We ran r2SCAN on olivine-type calcium thiosilicate and found that its position of the hole polaron level relative to the valence band edge is 0.89 eV and its self-trapping energy of the hole polaron is 0.21 eV.

When BaGeTeO6 [P-6c2, hexagonal] is calculated with r2SCAN, the position of the hole polaron level relative to the valence band edge is 2.52 eV and the self-trapping energy of the hole polaron is 0.852 eV.

When wurtzite-stannite Li2CdGeS4 is calculated with r2SCAN, the position of the hole polaron level relative to the valence band edge is 0.81 eV and the self-trapping energy of the hole polaron is 0.21 eV.

We ran r2SCAN on 3R-LaCuO2 and found that its position of the hole polaron level relative to the valence band edge is 1.03 eV and its self-trapping energy of the hole polaron is 0.42 eV.

We ran r2SCAN on spinel ZnGa2O4 [Fd-3m] and found that its position of the hole polaron level relative to the valence band edge is 0.94 eV and its self-trapping energy of the hole polaron is 0.20 eV.

We ran r2SCAN on Sm3AuO6 [P-1, triclinic] and found that its position of the hole polaron level relative to the valence band edge is 1.07 eV and its self-trapping energy of the hole polaron is 0.43 eV.

We ran r2SCAN on Ba2HgO3 [R-3m] and found that its position of the hole polaron level relative to the valence band edge is 1.33 eV and its self-trapping energy of the hole polaron is 0.58 eV.

We ran r2SCAN on Ca2GeO4 [Pnma] and found that its position of the hole polaron level relative to the valence band edge is 2.07 eV and its self-trapping energy of the hole polaron is 0.778 eV.

We ran r2SCAN on Ca3C3Cl2 [Cmcm] and found that its position of the hole polaron level relative to the valence band edge is 0.80 eV and its self-trapping energy of the hole polaron is 0.27 eV.

When LN-type zinc metatitanate is calculated with r2SCAN, the position of the hole polaron level relative to the valence band edge is 0.87 eV and the self-trapping energy of the hole polaron is 0.248 eV.

We ran r2SCAN on monazite-type lanthanum arsenate [P21/c, monoclinic] and found that its position of the hole polaron level relative to the valence band edge is 2.52 eV, its self-trapping energy of the hole polaron is 0.90 eV and its depth of the small hole polaron state localised on oxygen is 2.52 eV.

We ran r2SCAN+rVV10 on Nd2(C4H4O4)2(C2O4)·2H2O [P-1, triclinic] and found that its position of the hole polaron level relative to the valence band edge is 3.13 eV and its self-trapping energy of the hole polaron is 1.22 eV.

When Sb2(SeO3)3 [P21/c, monoclinic] is calculated with r2SCAN, the position of the hole polaron level relative to the valence band edge is 1.94 eV and the self-trapping energy of the hole polaron is 0.78 eV.

We ran r2SCAN on rubidium tellurite [P-3, trigonal] and found that its position of the hole polaron level relative to the valence band edge is 1.47 eV and its self-trapping energy of the hole polaron is 0.608 eV.

We ran r2SCAN on Ta12MoO33 [C2, monoclinic] and found that its position of the hole polaron level relative to the valence band edge is 2.06 eV and its self-trapping energy of the hole polaron is 0.76 eV.

We ran r2SCAN on BaSeO3 [P21/m] and found that its position of the hole polaron level relative to the valence band edge is 1.68 eV, its self-trapping energy of the hole polaron is 0.61 eV and its depth of the small hole polaron state localised on oxygen is 0.00 eV.

When potassium tetratitanate [C2/m, monoclinic] is calculated with r2SCAN, the position of the hole polaron level relative to the valence band edge is 2.21 eV and the self-trapping energy of the hole polaron is 0.907 eV.

When strontium orthostannate [Pbam, orthorhombic] is calculated with r2SCAN+rVV10, the position of the hole polaron level relative to the valence band edge is 1.64 eV and the self-trapping energy of the hole polaron is 0.61 eV.

When tellurium tetrafluoride [P212121, orthorhombic] is calculated with r2SCAN+rVV10, the position of the hole polaron level relative to the valence band edge is 3.40 eV and the self-trapping energy of the hole polaron is 1.443 eV.

When Bi2Si3O9 [P63/m] is calculated with r2SCAN, the position of the hole polaron level relative to the valence band edge is 1.60 eV and the self-trapping energy of the hole polaron is 0.311 eV.

We ran r2SCAN on lithium yttrium fluoride [I41/a, tetragonal] and found that its position of the hole polaron level relative to the valence band edge is 5.26 eV and its self-trapping energy of the hole polaron is 1.86 eV.

When ZnWO4 [P2/c] is calculated with r2SCAN, the position of the hole polaron level relative to the valence band edge is 1.52 eV and the self-trapping energy of the hole polaron is 0.407 eV.

When Ti2Sn3O10 [Cmm2, orthorhombic] is calculated with r2SCAN, the position of the hole polaron level relative to the valence band edge is 1.37 eV and the self-trapping energy of the hole polaron is 0.357 eV.

We ran r2SCAN on orthorhombic Y2TiO5 [Pnma] and found that its position of the hole polaron level relative to the valence band edge is 1.84 eV and its self-trapping energy of the hole polaron is 0.649 eV.